## NaK₃H₂O₂Cl₂ in No. 6
GGA-PBEsol results
average electron effective mass: 0.45 m_e

## Hg₃MgSSe₂Te in No. 8, (100)-plane biaxial strain: -1.2%
DFT-LDA results
calculated E_gap: 0.00 eV

## PdTl₂Cl₃Br in No. 38
r²SCAN results
remark: without LO-TO splitting
maximum zone-center phonon frequency (no LO-TO splitting): 313 cm^-1

## intermetallic LaPd₂Al in No. 166
HSE12s results
remark: without LO-TO splitting
maximum zone-center phonon frequency (no LO-TO splitting): 273 cm^-1

## Pd₂CaGeSi in No. 107
r²SCAN results
ρλ figure of merit for c-axis transport: 11.70 10⁻¹⁶ Ω m²

## HfZrTa2V4Ge4 in I4mm
r²SCAN results
formation enthalpy: -0.58 eV atom⁻¹

## NbAl in Fd-3m
vdW-DF2 results
volume per atom: 17.6 Å3/atom

## SnHg₂Cd₂S₅ (tin mercury cadmium sulfide) in No. 44
HSE results
calculated minimum vertical band gap: 1.203 eV